{"compound": "HfTiS3Se", "space_group": "Cm", "system": "Te substituting for S (site 6 of 6), 1 in 18", "method": "DFT-LDA", "remark": "doubtful: it includes the strain energy of another functional's geometry", "energy of substitution [eV]": 1.21}